First-principles data

Compound & Case & Theory & Remark & Result \\
\hline
borophosphosilicate glass with a 3:2:14 molar ratio of boron to phosphorus to silicon (model composition Si28B6P4O75) & reaction Si-O + HBr → Si-Br + H-O of one molecule with one Si-O bond, at a typical Si–O–Si linkage of 141°, breaking bond 1.63 Å, target Si bonded to 4 O, leaving O to 2 Si & transition-state theory on r2SCAN+rVV10 & not checked against measurements; the glass is a bond-switching model; no tunnelling or back reaction & log10 prefactor (s⁻¹, incl. ZPE term, 900 °C) 11.9 \\
densified glassy SiO2 & reaction Si-O + HCl → Si-Cl + H-O of one molecule with one Si-O bond, at a typical Si–O–Si linkage of 137°, breaking bond 1.62 Å, target Si bonded to 4 O, leaving O to 2 Si & transition-state theory on r2SCAN+rVV10 & not checked against measurements; the glass is a bond-switching model; the highest of 2 saddles; rough, as the saddle's unstable mode wasn't resolved; no tunnelling or back reaction & log10 prefactor (s⁻¹, incl. ZPE term, 900 °C) 12.0 \\
LaAlO3 (amorphous) & reaction Al-O + H2O → Al-OH + H-O of one molecule with one Al-O bond, at one 1.71 Å bond of the attacked AlO4 unit, selected for low transition-state energy, the leaving O bound to 1 Al and 2 La at 128° and 130° from the bond & transition-state theory on r2SCAN+rVV10 & not checked against measurements; a learned potential made the glass; other bonds change too; includes the molecule's move from another atom, where it may react more easily; rough, as the saddle's unstable mode wasn't resolved; the attacked bond doesn't fully break; no tunnelling or back reaction & log10 prefactor (s⁻¹, incl. ZPE term, 25 °C) 13.2; log10 prefactor (s⁻¹, incl. ZPE term, 400 °C) 13.0; log10 prefactor (s⁻¹, incl. ZPE term, 900 °C) 12.9 \\
GeSe2 (amorphous) & reaction Ge-Se + H2O → Ge-OH + H-Se of one molecule with one Ge-Se bond, at a typical Ge–Se–Ge linkage of 78°, breaking bond 2.39 Å, target Ge bonded to 4 Se, leaving Se to 2 Ge & transition-state theory on r2SCAN+rVV10 & not checked against measurements; a learned potential made the glass; the highest of 2 saddles; no tunnelling or back reaction & log10 prefactor (s⁻¹, incl. ZPE term, 25 °C) 10.7; log10 of the rate constant in s⁻¹ from the pre-reaction complex at 400 °C -0.8; log10 of the reaction rate per bond in s⁻¹ at 400 °C, in equilibrium with the gas at 1 bar -3.8; log10 prefactor (s⁻¹, incl. ZPE term, 400 °C) 10.2; log10 of the rate constant in s⁻¹ from the pre-reaction complex at 900 °C 3.6; log10 of the reaction rate per bond in s⁻¹ at 900 °C, in equilibrium with the gas at 1 bar -0.2 \\
organosilicate glass (SiCOH) with one methyl group to three Si (modelled as Si30C10O55H30) & reaction Si-CH3 + CH3OH → Si-OCH3 + CH4 of one molecule with one Si-CH3 bond, at one 1.83 Å bond picked for a low transition state, with the attacked Si bonded to 3 O and 1 C, and the leaving C to 3 H and 1 Si at angles of 108°, 112° and 113° to the bond & transition-state theory on r2SCAN+rVV10 & not checked against measurements; the glass is a bond-switching model; no tunnelling or back reaction & log10 prefactor (s⁻¹, incl. ZPE term, 25 °C) 13.7; log10 of the rate constant in s⁻¹ from the pre-reaction complex at 400 °C -1.4; log10 of the reaction rate per bond in s⁻¹ at 400 °C, in equilibrium with the gas at 1 bar -5.3; log10 prefactor (s⁻¹, incl. ZPE term, 400 °C) 12.5; log10 of the rate constant in s⁻¹ from the pre-reaction complex at 900 °C 4.2; log10 of the reaction rate per bond in s⁻¹ at 900 °C, in equilibrium with the gas at 1 bar -0.8 \\
As2Se3 (amorphous) & reaction As-Se + HCl → As-Cl + H-Se of one molecule with one As-Se bond, attack at As 3-fold coordinated by Se, leaving Se 2-fold coordinated by As with a 88° bond angle, one 2.43 Å bond chosen for low TS and product energies & transition-state theory on r2SCAN+rVV10 & not checked against measurements; a learned potential made the glass; the highest of 2 saddles; a higher saddle may lie on the way; no tunnelling or back reaction & log10 prefactor (s⁻¹, incl. ZPE term, 900 °C) 12.9 \\
SnO2 (amorphous) & reaction Sn-O + CH3OH → Sn-OCH3 + H-O of one molecule with one Sn-O bond, for cleavage of one 1.93 Å bond selected for a low transition-state energy, where the attacked Sn has 5 O neighbors and the departing O has 2 Sn neighbors, with an Sn–O–Sn angle of 141° & transition-state theory on r2SCAN+rVV10 & not checked against measurements; a learned potential made the glass; other bonds change too; the attacked bond doesn't fully break; no tunnelling or back reaction & log10 prefactor (s⁻¹, incl. ZPE term, 25 °C) 15.0; log10 prefactor (s⁻¹, incl. ZPE term, 400 °C) 14.0; log10 prefactor (s⁻¹, incl. ZPE term, 900 °C) 13.7 \\
silicon-rich hydrogenated amorphous silicon nitride (SiN:H) with 13% H (modelled as Si52N56H16) & reaction Si-Si + H2 → Si-H + H-Si of one molecule with one Si-Si bond, at one 2.26 Å bond picked for a low transition state, with the attacked Si bonded to 3 N and 1 Si, and the leaving Si to 3 N and 1 Si at angles of 96°, 109° and 122° to the bond & transition-state theory on r2SCAN+rVV10 & not checked against measurements; the glass is a bond-switching model; a higher saddle may lie on the way; no tunnelling or back reaction & log10 prefactor (s⁻¹, incl. ZPE term, 900 °C) 9.6 \\